## Zr6IrGe2 [P-62m, #189]
r2SCAN meta-GGA results
field gradient Vzz (Ir): 38.6 ×10²¹ V/m²
field gradient's asymmetry (Ir): 0.00
quadrupole coupling size (Ir): 762 MHz
highest NQR line (Ir): 381 MHz